(11-20)-oriented SrGa₅ surface [#191], 11.4 Å slab by optPBE-vdW (remark: doubtful: it includes the strain energy of another functional's geometry) -> surface energy 0.7 J/m2
VAlO3 [P21/m], (001) surface, 14.0 Å film by r2SCAN+D3(BJ)-ATM (remark: not the ground state; doubtful: it includes the strain energy of another functional's geometry) -> surface energy 0.8 J/m2
Sr6Pt2Au [P-31m], (10-11) surface, 9.5 Å film by SOGGA (remark: doubtful: it includes the strain energy of another functional's geometry) -> surface energy 0.6 J/m2
(100)-oriented BaMg₂Si₂ surface [#139], 6.9 Å slab by r2SCAN+SOC -> surface energy 1.0 J/m2
(11-20)-oriented Al₂PAs surface [#166], 7.2 Å slab by DFT-PBEsol -> surface energy 0.9 J/m2
(110)-oriented Ta₈Ru surface [#139], 13.8 Å slab by MS-B86bl (remark: doubtful: it includes the strain energy of another functional's geometry) -> surface energy 2.7 J/m2
(110)-oriented RuIrCuAl surface [#99], 6.1 Å slab by DFT-r2SCAN -> surface energy 2.3 J/m2
IrPtTe6 [R-3], (10-10) surface, 9.4 Å film by DFT-HSE06 (remark: doubtful: it includes the strain energy of another functional's geometry) -> surface energy 0.5 J/m2
PdAu2Al6 [Immm], (100) surface, 4.2 Å film by DFT-HSE06 (remark: doubtful: it includes the strain energy of another functional's geometry) -> surface energy 1.3 J/m2
(100)-oriented HfNiGe₂ surface [#129], 9.5 Å slab by SOGGA (remark: doubtful: it includes the strain energy of another functional's geometry) -> surface energy 2.0 J/m2
(110)-oriented NbW₂Si₆ surface [#139], 4.5 Å slab by PET-OMat-S (machine-learned potential) -> surface energy 1.9 J/m2
(110)-oriented Ba₂Ca₃Ag₂ surface [#12], 8.4 Å slab by HSE12s (remark: doubtful: it includes the strain energy of another functional's geometry) -> surface energy 0.5 J/m2